- MgZnS$_2$ (Pna2$_1$), (001) biaxial strain, ε$_∥$ = +1%, ε$_⊥$ = 0: PET-OMat-S (machine-learned potential) strain energy 1.891 meV per atom, average of the two in-plane principal stresses (tension taken as positive) 1.371 GPa
- KAsF$_4$ (C2), under biaxial strain of -0.75% in the (001) plane: r2SCAN+D3(BJ)-ATM strain energy 0.196 meV per atom, average of the two in-plane principal stresses (tension taken as positive) -0.265 GPa
- Cd3Se2Te (P3m1), +3% biaxial strain in the (0001) plane, other dimensions held: DFT-PBEsol strain energy 16.90 meV per atom, average of the two in-plane principal stresses (tension taken as positive) 2.811 GPa
- half-Heusler TiPtGe (F-43m), under biaxial strain of +1.5% in the (110) plane: MACE-MPA-0 (machine-learned potential) strain energy 5.792 meV per atom, average of the two in-plane principal stresses (tension taken as positive) 3.357 GPa